DFT results

[DFT-PBEsol] a-Co35W65, liquid-quenched, initial magnetic moments all aligned (remark: not fully relaxed; a learned potential made the glass): total DOS per atom at the Fermi energy = 0.98 states/(eV atom)
[DFT-r2SCAN] AlOs (space group Pm-3m, cubic), freestanding 0.85 nm (110) film, 4-atomic-layer-thick film: g(EF), electronic density of states per atom at the Fermi level = 0.762 states/(eV atom)
[r2SCAN on PBEsol geometries] tungsten monocarbide (space group P-6m2, hexagonal), fluorine atoms randomly occupying carbon lattice sites, 11.8 defects per 100 lattice sites, i.e. 24% of the C sublattice (remark: many defects may have changed form on relaxing): g(EF), electronic density of states per atom at the Fermi level = 0.30 states/(eV atom)
[RPBE on rescaled r2SCAN geometries] titanium monoaluminide (space group P4/mmm, tetragonal), freestanding 1.39 nm (111) film, slab of 6 atomic layers, Miller indices based on the 4-atom cell (remark: a lower magnetic state may have been missed): g(EF), electronic density of states per atom at the Fermi level = 0.767 states/(eV atom)
[RPBE on rescaled r2SCAN geometries] hafnium mononitride (space group Fm-3m, cubic), freestanding 1.35 nm (100) film, 6-atomic-layer-thick film: g(EF), electronic density of states per atom at the Fermi level = 0.268 states/(eV atom)
[LDA on PBEsol geometries] CuAl2 (space group I4/mcm), randomly placed Mo atoms on Al sites, 11.9 per 100 lattice sites, or 18% of the Al sites (remark: a cell changed shape, which a film might not allow): g(EF), electronic density of states per atom at the Fermi level = 0.42 states/(eV atom)
[DFT-PBEsol] a-Ti36Al54N10, liquid-quenched (remark: a learned potential made the glass): total DOS per atom at the Fermi energy = 0.63 states/(eV atom)
[DFT-r2SCAN] TiSi2 (space group Cmcm), free-standing 0.95 nm diameter [001] nanowire, 18 atoms per repeat, as Ti6Si12 (remark: magnetic here, unlike the bulk, perhaps spuriously; its moments gain little, and may vanish with more k-points): g(EF), electronic density of states per atom at the Fermi level = 0.378 states/(eV atom)
[DFT-PBEsol] a-Ru36Si54O10, liquid-quenched (remark: its elements have begun to separate, so it may depend on the cell's size; a learned potential made the glass): total DOS per atom at the Fermi energy = 0.28 states/(eV atom)
[RPBE on rescaled r2SCAN geometries] osmium (space group P6_3/mmc, hexagonal), freestanding 1.08 nm (0001) film, slab of 5 atomic layers, ordered O adlayer (7.7 atoms/nm²) on the top surface: N(EF) per atom of the conductor = 0.794 states/(eV atom)
[PBEsol + non-self-consistent spin-orbit coupling on rescaled r2SCAN geometries] TaC (space group Fm-3m), free-standing 2.9 nm thick (100) film, 13 atomic layers: g(EF), electronic density of states per atom at the Fermi level = 0.306 states/(eV atom)
[DFT-r2SCAN] tantalum mononitride (space group Fm-3m, cubic), freestanding [111]-oriented nanowire, 0.42 nm in diameter,, 10-atom Ta5N5 repeat unit: Fermi-level density of states D(EF) after broadening (EF lying in the energy gap) = 0.000 states/(eV atom)
[RPBE on rescaled r2SCAN geometries] dimolybdenum nitride (space group I4_1/amd, tetragonal), freestanding [110]-oriented nanowire, 0.48 nm in diameter,, 9-atom Mo6N3 repeat unit (remark: partly reconstructed from the ideal cut; functionals differ widely on its moments): g(EF), electronic density of states per atom at the Fermi level = 0.361 states/(eV atom)
[DFT-PBEsol] nickel monoaluminide (space group Pm-3m, cubic), tantalum atoms randomly occupying aluminum lattice sites, defect site fraction 6.1/100 overall, 12% on Al sites, spin-polarized with FM initial guess: g(EF), electronic density of states per atom at the Fermi level = 0.44 states/(eV atom)
[DFT-r2SCAN] platinum dialuminide (space group Fm-3m, cubic), freestanding 0.42 nm (110) film, 2-atomic-layer-thick film: g(EF), electronic density of states per atom at the Fermi level = 0.944 states/(eV atom)
[r2SCAN on PBEsol geometries] cobalt disilicide (space group Fm-3m, cubic), indium atoms randomly occupying silicon lattice sites, 12.1 defects per 100 lattice sites, i.e. 18% of the Si sublattice: g(EF), electronic density of states per atom at the Fermi level = 0.38 states/(eV atom)
[DFT-r2SCAN] triniobium aluminide (space group Pm-3n, cubic), freestanding [110]-oriented nanowire, 0.86 nm in diameter,, 24-atom Al6Nb18 repeat unit (remark: magnetic here, unlike the bulk, perhaps spuriously; functionals differ widely on its moments): g(EF), electronic density of states per atom at the Fermi level = 0.527 states/(eV atom)
[RPBE on rescaled r2SCAN geometries] Al3Pt2 (space group P-3m1, trigonal), freestanding [2-1-10]-oriented nanowire, 0.98 nm in diameter,, 20-atom Al12Pt8 repeat unit (remark: partly reconstructed from the ideal cut): g(EF), electronic density of states per atom at the Fermi level = 0.447 states/(eV atom)
[DFT-PBEsol] Mo (space group Im-3m), randomly placed F atoms on Mo sites, 3.0 per 100 lattice sites (remark: many defects may have changed form on relaxing): g(EF), electronic density of states per atom at the Fermi level = 0.60 states/(eV atom)
[r2SCAN on PBEsol geometries] RhAl (space group Pm-3m), randomly placed Ni atoms on Rh sites, 11.8 per 100 lattice sites, or 24% of the Rh sites: g(EF), electronic density of states per atom at the Fermi level = 0.41 states/(eV atom)
[PBEsol + non-self-consistent spin-orbit coupling on rescaled r2SCAN geometries] niobium disilicide (space group P6_222, hexagonal), freestanding [0001]-oriented nanowire, 0.87 nm in diameter,, 27-atom Nb9Si18 repeat unit (remark: partly reconstructed from the ideal cut; functionals differ widely on its moments): g(EF), electronic density of states per atom at the Fermi level = 0.551 states/(eV atom)
[DFT-PBEsol] a-Ru36W24N40, liquid-quenched (remark: a learned potential made the glass): total DOS per atom at the Fermi energy = 0.53 states/(eV atom)
[DFT-PBEsol] amorphous Mo45Si30C25, melt-quenched (remark: some light atoms bonded to each other; a learned potential made the glass): total DOS per atom at the Fermi energy = 0.48 states/(eV atom)
[r2SCAN on PBEsol geometries] amorphous V3Si, melt-quenched, begun with parallel moments (remark: this functional tends to overestimate metals' moments; a learned potential made the glass): total DOS per atom at the Fermi energy = 0.79 states/(eV atom), energy above the Pm-3n crystal = 0.253 eV/atom